Compound & Space group & System & Theory & Potassium uptake in atoms per formula unit \\
\hline
SrTiF6 & Fm-3m & element: K & the filling of voids (a learned potential's choice of filling) & 1 \\